Task: estimate the r2SCAN molecular dynamics result for one impact of a neutral 50 eV Ar atom on Si(100)-(2×1), with one Br on each dimer atom (incident at 55° from the normal, on a line that passes 1.80 Å from Br 2.1 Å above the top and 1.84 Å from Br 2.1 Å above the top, slab at 0 K) (remark: one trajectory, not a mean).
Answer: max. Ar depth relative to the highest host atom (positive below, negative above) 1.29 angstrom, closest approach d_min of the incident particle to any Br atom 1.94 angstrom, closest approach d_min of the incident particle to any Si atom 1.52 angstrom, max. recoil energy (target Si atoms) 12.08 eV and max. recoil energy (target Br atoms) 2.68 eV